Simulation summary

Hf₂TaS₄Se₂ in P3̄m1, trigonal, Bi_{S} (site 2 of 2), 1 of 16 replaced by rVV10 -> substitutional energy 3.4 eV
Y₄GeBiSe₂ in P2/m, monoclinic, P_{Bi}, 1 of 4 replaced by PBEsol -> substitutional energy -1.9 eV
double perovskite Sr₂CoNbO₆ in Fm3̄m, cubic, Cl_{O}, 1 of 24 replaced by r²SCAN -> substitutional energy 3.7 eV
TaNbW2Se8 in P3m1, V substituting for W (site 2 of 2), 1 in 8 by LDA (remark: doubtful: it includes the strain energy of another functional's geometry) -> substitutional energy -0.2 eV
inverse Heusler Mn₂CoGe in F4̄3m, cubic, Zn_{Co}, 1 of 8 replaced by PET-OMat-S (machine-learned potential) -> substitutional energy 1.5 eV
HfSe₃ in P2₁/m, monoclinic, Cu_{Hf}, 1 of 8 replaced by PBEsol (remark: doubtful: it includes the strain energy of another functional's geometry) -> substitutional energy 5.1 eV
SrCu₄As₂ in P4₂/mnm, tetragonal, Mg_{Cu}, 1 of 16 replaced by PET-OMat-S (machine-learned potential) -> substitutional energy -0.6 eV
L21 Co₂MnGa, Ru_{Ga}, 1 of 8 replaced by PET-OMat-S (machine-learned potential) -> substitutional energy 1.8 eV
Ag₂HgSiS₂Se₂ in Fmm2, orthorhombic, Te_{S}, 1 of 8 replaced by PET-OMAD-S (machine-learned potential) -> substitutional energy 0.7 eV
GeSiCSn in Pmc2₁, orthorhombic, Sb_{Sn}, 1 of 8 replaced by HSE06 -> substitutional energy 0.9 eV
BaPd₆Ge₄ in P6̄m2, hexagonal, Sn_{Ge} (9-fold site), 1 of 12 replaced by r2SCAN+rVV10 -> substitutional energy 0.0 eV
B3Si in Imma, Bi substituting for Si (site 1 of 2), 1 in 16 by r2SCAN+D3(BJ) -> substitutional energy 2.9 eV
stannite-type Cu₂HgSnS₄, Ti_{Sn}, 1 of 4 replaced by r2SCAN+SOC -> substitutional energy -2.7 eV
spinel Ni₂GeO₄, Rh_{Ge}, 1 of 4 replaced by r2SCAN+rVV10 -> substitutional energy 4.9 eV
In₃SbTe₆ in P2₁/m, monoclinic, I_{Te} (site 1 of 6), 1 of 24 replaced by PET-OMAD-S+D3(BJ) (machine-learned potential) -> substitutional energy -0.6 eV
Zn2SnGeO6 in R3, Al substituting for Zn (site 2 of 2), 1 in 8 by PBEsol -> substitutional energy -2.9 eV
L12 NbRu₃ in Pm3̄m, cubic, Sc_{Ru}, 1 of 24 replaced by r²SCAN (remark: doubtful) -> substitutional energy 0.2 eV
Ir in I4/mmm, tetragonal, Re_{Ir}, 1 of 36 replaced by vdW-DF-cx (remark: doubtful: it includes the strain energy of another functional's geometry) -> substitutional energy -0.7 eV
TaNi₃ in Pm3̄n, cubic, Cu_{Ni}, 1 of 24 replaced by OFR2 (remark: doubtful: it includes the strain energy of another functional's geometry) -> substitutional energy 0.2 eV
Ti₄Co₇Ge₆ in Im3̄m, cubic, Ga_{Co} (6-fold site), 1 of 14 replaced by optB88-vdW (remark: doubtful: it includes the strain energy of another functional's geometry) -> substitutional energy 3.2 eV
W₂Mo₂S₇Te in Pm, monoclinic, Fe_{Mo} (next to 5 S and 1 Te), 1 of 4 replaced by r2SCAN+D3(BJ) -> substitutional energy 2.9 eV
Mo2S3Te in Pmm2, Bi substituting for Mo (site 4 of 4), 1 in 8 by r2SCAN+rVV10 -> substitutional energy 5.2 eV
Ti₄Ni₃ in R3̄, rhombohedral, W_{Ti} (site 1 of 3), 1 of 16 replaced by r2SCAN+rVV10 -> substitutional energy -0.4 eV
fluorite-type CoSi₂ in Fm3̄m, cubic, Ti_{Si}, 1 of 16 replaced by LDA (remark: doubtful: it includes the strain energy of another functional's geometry) -> substitutional energy 0.0 eV
HfNi₂Si₂ in I4/mmm, tetragonal, Au_{Hf}, 1 of 5 replaced by HSE06 -> substitutional energy 4.0 eV
In₅S₈ in I4̄m2, tetragonal, Cd_{In} (4-fold site), 1 of 10 replaced by LDA (remark: doubtful: it includes the strain energy of another functional's geometry) -> substitutional energy 1.1 eV
IrB in Cmcm, Co substituting for Ir, 1 in 16 by HSE06 -> substitutional energy 1.3 eV
cubic double perovskite Sr₂AlNbO₆, Se_{Nb}, 1 of 4 replaced by PBEsol -> substitutional energy 8.8 eV
Ga₄Al₂P₃Sb₃ in P3m1, trigonal, Zn_{Ga} (site 4 of 4), 1 of 12 replaced by MACE-MPA-0+D3(BJ) (machine-learned potential) -> substitutional energy 0.1 eV
SrScPO in Pmc2₁, orthorhombic, N_{O}, 1 of 8 replaced by optB88-vdW (remark: doubtful: it includes the strain energy of another functional's geometry) -> substitutional energy 4.4 eV
In₃Ga₂P₂Sb₃ in C2, monoclinic, Ni_{Ga}, 1 of 6 replaced by HSE06 -> substitutional energy 1.7 eV
Na5InO4 in Pmmn, F substituting for O (site 1 of 2), 1 in 16 by PBEsol -> substitutional energy -0.8 eV